compound; space group; case; method; result
Gd2S3-type Y2O3; -; +0.8% isotropic strain within the (001) plane; GGA-PBEsol; "energy relative to the unstrained cell 1.448 meV/atom; mean in-plane stress, positive in tension 2.366 GPa"
Ru3Pd3Al5Sn; Cmm2; -0.5% isotropic strain within the (001) plane; r²SCAN; volume 14 Å³ per atom